| Crystal | Space group | Method | B_0 [GPa] |
|---|---|---|---|
| VReS3Se | P3m1 | HSE06+D3(BJ) | 73 |